Computed values

chromium diboride(01-15) surface in R-3m was studied in r²SCAN, where its workfunction equals 4.69 eV. Experimentally, CrB2 (P6/mmm) has a work function of 3.36 eV (thermionic constant term, thermionic emission).

NdZrSb(001) surface in I4/mmm was studied in r²SCAN, where its workfunction equals 2.34 eV.

The nickel interstitial in Bi3O2Se3 in I4/mmm was studied in the study of a defect (r²SCAN+rVV10, against HSE06's band edges), where its defect formation enthalpy at mid-gap E_F under the growth conditions most favourable to the defect equals 1.27 eV and its formation energy of the interstitial with the Fermi level at midgap, referenced to the pure element equals 0.23 eV.

The (0001) surface of YCo3Ni2 in P6/mmm (slab: large) was studied in r²SCAN, where its O adsorption energy (r2SCAN) equals -1.733 eV.

Within r²SCAN, the (210) surface of Pr3SnN in Pm-3m is found to have a workfunction of 2.78 eV.

Within r²SCAN, Y12Cu5Sb in Immm is found to have a magnetic moment of 0.00 μB per atom.

Within RPBE, TiV3C in Pnma (compare: elements) is found to have a GGA-RPBE atomic volume of 12.43 Å³/atom and an energy of formation E_f at the RPBE level of -0.253 eV/atom.

Within r²SCAN, actinium in P6_3/mmc (no spin) is found to have an average volume per atom of 46.3 Å³/atom.